Formula	Symmetry	System	Theory	Theoretical smallest direct gap [eV]
LuNbO4	I41/amd	on the lattice of DyNbO4	HSE06	5.609